DFT results

When tetragonal Cu4PtAg4 (I4/mmm) is calculated with EAM (force field), the volume is 14.7 Å³ per atom.

When tetragonal AgAl6 (I4/mmm) is calculated with HSE06, the theoretical band gap is 0.00 eV.

We ran BLYP on a (100) surface slab of LaPdAuGe2 (around 9 Å in thickness, indices relative to the ordered structure's axes) and found that its theoretical band gap is 0.00 eV.

We ran HISS on substitutional O on the S site (O_S) (site 4 of 4) in orthorhombic Y2MnS4 (Cmc21) (1-in-16 replacement) (remark: not the ground state) and found that its theoretical widest gap near the Fermi level is 2.156 eV, its theoretical gap between filled and empty levels is 2.156 eV, its net spin moment of the cell is 20 μB and its largest spin moment on one atom is 4.591 μB.